Mo((CH3)3CN)2Cl2 adsorbed on Mo(110) precovered with 14.3 Al per nm², 1.75 nm² cell; r2SCAN+rVV10//rev-vdW-DF2 (remark: the same calculation in rev-vdW-DF2 missed its lab check on clean surfaces; an adsorbed state may be short-lived; it may split as it lands; the clean surface was searched harder than the layer); shift in adsorption energy vs. the clean surface (positive if weaker): 3.15 eV
gas-phase protonolysis TS for TiF₄ + CH₃C(O)OH → Ti(CH₃C(O)O)F₃ + HF, singlet reaction channel; ωB97X-D3(BJ); imaginary frequency magnitude: 140 cm-1; Hirshfeld charge of the first reactant fragment: -0.06 e
4H-carborundum, Nb_Si center, 4H polytype, charge 0, spin 1/2, on the quasi-cubic site of Si, about C1 symmetry, nucleus: Si with 4 C at 1.85 to 1.89 Å, 3.16 Å from the atom with the most spin; DD-PBE0 on HSE06 geometries (remark: not fully relaxed; the isotropic part lacks core polarization); A_iso(²⁹Si): -51.0 MHz; anisotropic HF interaction constant b for ²⁹Si (defined by A∥ = a + 2b): -2.37 MHz
one Sc atom on free-standing pristine monolayer GaSe, where it lands, in a periodic sheet of 64 atoms; HSE06+rVV10 on r2SCAN+rVV10 geometries; highest occupied level relative to vacuum on the atom side: -5.14 eV; E_LUMO − E_vac (atom side): -4.03 eV
amorphous indium zinc oxide with an atomic In:Zn ratio of 5:1, O atom (bonded to 3 In; to 2 In and 1 Zn without the defect; 3.43 Å from the defect) at an O vacancy (charge +2; the missing O was bonded to 4 In; nearest metals In at 1.8 Å, In at 2.4 Å, In at 2.9 Å, In at 3.0 Å and Zn at 3.2 Å); HSE06 on r2SCAN geometries (remark: such values missed their lab check; a learned potential made the glass); ¹⁷O quadrupolar coupling constant C_Q: 3.93 MHz
θ-Al2O3 (C2/m), Si on Al's site next to Si on Al's site, in its lowest form at each charge; DFT (r2SCAN) (remark: not checked against measurements); relaxation volume ΔV_rel of the -2 charge state, Fermi energy at the valence band edge: 15.7 Å^3; relaxation volume in charge state -2 with the Fermi level at the conduction band minimum: 1.4 Å^3; rate of change of the formation energy with equibiaxial tensile strain in (001), charge -2, Fermi level at the top of the valence band: -182 meV/%; linear coefficient of E_f(ε) for uniaxial stress in the [100] direction, ε > 0 in tension, charge state -2, εF at the VBM: -70 meV/%
clean Si(100) surface with the p(2×2) buckled-dimer reconstruction, one impact of a neutral 25 eV Ne atom, 0° off normal, aimed 0.1 Å from the uppermost Si, initial line of flight 0.10 Å from top Si and 1.82 Å from Si at depth 1.4 Å, T_sub = 0 K, depth w.r.t. the uppermost host atom (+ below, − above); r2SCAN molecular dynamics (remark: one trajectory, not a mean); projectile's kinetic energy 52.3 fs into the simulation: 0.88 eV
wurtzite gallium mononitride (P6₃mc, No. 186), V_N-P_N associate, charge state 0, Cs symmetry; PBEsol at r2SCAN's lattice; average distance between the defect P atom and 4 neighboring Ga atoms: 2.233 Å
bixbyite diindium trioxide (Ia-3, No. 206), Zn_In-Mg_In associate, charge -1, spin 1/2, on the In site with 6 O at a mean 2.18 Å and the In site with 6 O at a mean 2.19 Å, about C1 symmetry, nucleus: O with 1 Zn at 2.10 Å, 1 Mg at 2.12 Å and 2 In at 2.14 to 2.20 Å, 2.87 Å from the atom with the most spin; hybrid DFT (HSE06) (remark: this charge is never the stable one); PAW-sphere p spin population of the atom: 0.035 electrons
2H-molybdenum(IV) selenide (P6₃/mmc, No. 194), Ni_Mo center; r2SCAN+rVV10 with HSE06 band edges (remark: such peaks were too low in GaN; this method missed its lab check on levels); PL peak position for radiative electron capture by the 0 charge state: 0.72 eV
gas-phase reaction CoCp(CO)2 + SiF(OSiH3)3 → CoF(CO)2 + Si(OSiH3)3(cyclo[CHCHCHCHCH]), second reactant: a molecular model of a fluoride; surface modeled: silica; transition-state theory with Eckart tunneling on ωB97M-V//ωB97X-D3(BJ) (remark: not checked against measurements; another of the model's groups binds in the highest saddle, which may lie too low; needs a change of spin, so may be far slower; another path, which needs no crossing of spins, may set the rate); log10 of the per-collision reaction probability at 100 °C for the triplet pathway in the high-pressure limit: -27.3; log10 of the per-collision reaction probability at 200 °C for the triplet pathway in the high-pressure limit: -22.3; log10 of the per-collision reaction probability at 300 °C for the triplet pathway in the high-pressure limit: -19.5; log10 of the per-collision reaction probability at 400 °C for the triplet pathway in the high-pressure limit: -17.6
CuAl2 (I4/mcm), Sc on Cu's site, rich limits set by the pure elements or spontaneous vacancies, ignoring other compounds; DFT (r2SCAN) (remark: not checked against measurements); solution energy of Sc under Cu-rich conditions, relative to bulk Sc: 1.70 eV; solution energy of Sc under Al-rich conditions, relative to bulk Sc: 1.22 eV
amorphous Al₂O₃ film on a monolayer of MoS₂, Mo atom (bonded to 5 S at 2.36 to 2.38 Å; 2.3 Å from the defect's centre; 3.0 Å into the monolayer MoS2 from the other interface) at an S vacancy (charge -1; spin moment 1 μB; 1.6 Å into the monolayer MoS2 from the interface) in a stack; PBEsol ΔSCF on HSE06+D3(BJ) geometries (remark: atoms' shifts narrowly missed their lab check; one small model of the interface; includes a move of the unpaired electrons, which photoemission may not show); final-state (screening) part of the Mo 3d shift (relative to the mean line inside the monolayer MoS2 without the defect): -0.20 eV
amorphous gallium zinc oxide with an atomic Ga:Zn ratio of 2:1, 13 O atoms (those within 4 Å of the defect) at interstitial H (charge -1; as H on metal; nearest metals Zn at 1.6 Å, Ga at 1.8 Å, Ga at 2.9 Å, Zn at 3.1 Å and Zn at 3.2 Å); DFT (r2SCAN) (remark: not checked against measurements; a learned potential made the glass; usually not the lowest form at this charge; without the cell's charged background, about 0.2 eV higher per unit of positive charge); average initial-state O 1s core-level binding energy shift relative to the same atoms in the defect-free structure: -0.10 eV
amorphous Ga-Zn oxide (Ga:Zn = 1:1), Ga atom (bonded to 4 O; 3.94 Å from the defect) at an O vacancy holding one H (charge -1; as H on metal; the missing O was bonded to 1 Ga and 2 Zn; nearest metals Zn at 1.5 Å, Zn at 2.1 Å, Ga at 2.7 Å, Ga at 2.9 Å and Ga at 3.4 Å); LAK on r2SCAN geometries (remark: such values missed their lab check; a learned potential made the glass; metals trap two of the electrons); quadrupole interaction constant C_Q of the ⁷¹Ga nucleus: 15.1 MHz
tetragonal titanium trialuminide (Al₃Ti) (I4/mmm, No. 139), single additional Ti atom, on the Al sublattice, displacing the host Al, D0_22 type; DFT (r2SCAN) (remark: a host atom left its site as it relaxed); relaxation volume V_rel calculated with a supercell of 256 lattice sites: 26.7 Å^3; shortest defect–Al distance: 2.47 Å